Computed values

CdSe (space group P3221) / G0W0 from r2SCAN (with r2SCAN's spin-orbit coupling added) / calculated least direct gap by G0W0 with spin-orbit coupling: 1.49 eV / calculated excess of the least direct gap over the band gap by G0W0 with spin-orbit coupling: 0.18 eV